crystal & symmetry & method & Ga 4s orbital occupancy per atom & E$_{F}$-referenced center of mass of the occupied Ga 4s partial DOS [eV] & Ga 4p orbital occupancy per atom & E$_{F}$-referenced center of mass of the occupied Ga 4p partial DOS [eV] \\
\hline
LaNbGa & P4/nmm & r²SCAN & 1.1 & -6.11 & 2.2 & -1.53 \\